First-principles data

According to r2SCAN-L, La2PtAl3 (R-3m) (at 1 GPa) (remark: doubtful: the cell isn't fully relaxed) has an electronic density of states near the Fermi level (within about 0.2 eV) of 0.525 states/eV per atom.